Computed values

With r2SCAN, we obtain for Os on Al's site in wurtzite AlN in P63mc (net spin 0 μB at charge +1 and 1 μB at charge 0) (remark: such values missed their lab check) an emission width at 0 K (electron capture at charge +1) of 0.50 eV and an emission width at 0 K (hole capture at charge 0) of 0.51 eV.
Calculations on S on O's site next to interstitial H in monoclinic HfO2 in P21/c (on the O site with 3 Hf neighbours at a mean 2.08 Å, net spin 0 μB at charge +3 and 1 μB at charge +2) with r2SCAN (remark: it has rearranged away from the named sites; one charge is never the lowest (negative U); such values missed their lab check) yield an emission width at 0 K (electron capture at charge +3) of 0.59 eV.
With DD-r2SCAN, we obtain for C_i in 3C-SiC in F-43m (net magnetization 1 μB (q = +1), 2 μB (q = 0)) (remark: a lower electronic state was found; the spin is unsure; such values missed their lab check) an emission width at 0 K (hole capture at charge 0) of 0.46 eV.
With HISS, we obtain for the Zn_Si-C_i associate in diamond cubic Si (net magnetization 1 μB (q = +1), 0 μB (q = 0)) (remark: it has rearranged away from the named sites; the same atoms are lower as another defect; such values missed their lab check) an emission width at 0 K (electron capture at charge +1) of 0.14 eV and an emission width at 0 K (hole capture at charge 0) of 0.11 eV.
Calculations on the Fe_Ga-V_N associate in hexagonal GaN (spin magnetic moments of 5 and 4 μB in charge states +3 and +2, respectively, metastable in charge state +2) with DD-r2SCAN (remark: such values missed their lab check) yield an emission width at 0 K (electron capture at charge +3) of 0.39 eV.
With HISS, we obtain for Pt_Zn in B4 ZnO (net magnetization 1 μB (q = +1), 0 μB (q = 0)) (remark: the spin is unsure; such values missed their lab check) an emission width at 0 K (hole capture at charge 0) of 0.43 eV.
Calculations on C_N in sinoite (Si2N2O) (net magnetization 1 μB (q = 0), 0 μB (q = -1)) with r2SCAN (remark: such values missed their lab check) yield an emission width at 0 K (electron capture at charge 0) of 0.65 eV and an emission width at 0 K (hole capture at charge -1) of 0.63 eV.
Calculations on the Si_Hf-V_O associate in ordered Hf0.5Zr0.5O2 in Pc (O site, CN = 2 Hf + 1 Zr, ⟨d⟩ = 2.11 Å, M = 1 μB (q = -1) and 0 μB (q = -2)) with DD-r2SCAN (remark: it has rearranged away from the named sites; a lower electronic state was found; the host also self-traps holes; such values missed their lab check) yield an emission width at 0 K (hole capture at charge -2) of 0.48 eV.
With DD-r2SCAN, we obtain for Ni_Zr in monoclinic ZrO2 in P21/c (net magnetization 1 μB (q = -1), 2 μB (q = -2)) (remark: such values missed their lab check) an emission width at 0 K (electron capture at charge -1) of 0.63 eV.
With DD-r2SCAN, we obtain for Ge on Al's site next to a vacancy of O in alpha-Al2O3 in R-3c (net spin 0 μB at charge +3 and 1 μB at charge +2, in a metastable form at charge +2) (remark: one charge is never the lowest (negative U); the pair isn't bound at some charges; such values missed their lab check) an emission width at 0 K (electron capture at charge +3) of 0.75 eV and an emission width at 0 K (hole capture at charge +2) of 0.78 eV.
With r2SCAN, we obtain for W on C's site in C in Fd-3m (net spin 0 μB at charge +2 and 1 μB at charge +1) (remark: one charge would lose its carrier to a band; such values missed their lab check) an emission width at 0 K (electron capture at charge +2) of 0.16 eV.
With HSE06, we obtain for Cu on Hf's site in HfSiO4 in I41/amd (net spin 2 μB at charge -1 and 1 μB at charge -2) (remark: such values missed their lab check) an emission width at 0 K (electron capture at charge -1) of 0.55 eV.
With DD-r2SCAN, we obtain for N_O in bixbyite Y2O3 (net magnetization 1 μB (q = +2), 0 μB (q = +1)) (remark: one charge is never the lowest (negative U); the spin is unsure; the host also self-traps holes; such values missed their lab check) an emission width at 0 K (hole capture at charge +1) of 0.60 eV.
With HISS, we obtain for C_N in h-BN (net magnetization 1 μB (q = 0), 0 μB (q = -1)) (remark: such values missed their lab check) an emission width at 0 K (electron capture at charge 0) of 0.58 eV and an emission width at 0 K (hole capture at charge -1) of 0.59 eV.